PBEsol on rescaled r²SCAN geometries gives cleavage along a (111) plane doped with W at Cu sites in Cu (#225) (1 W per 4 primitive in-plane unit cells (planar density 4.52 × 10¹⁴ cm⁻²), electrically neutral cell, fracture plane between layers initially 2.06 Å apart) (remark: not checked against measurements; may be of another magnetic state) a change in unrelaxed cleavage energy per W atom with respect to the pristine crystal of 0.42 eV, a peak cohesive stress in unrelaxed cleavage, approximated by the stress at r2SCAN's peak-stress opening of 26.2 GPa and a relative change in peak traction compared with the pure crystal, estimated at the r2SCAN peak opening of 10.4 %.